DFT results

Crystal, Symmetry, Method, net magnetic moment μ [μB per atom]
cubic CaF₆Zr, No. 225, GGA-PBE, 0.00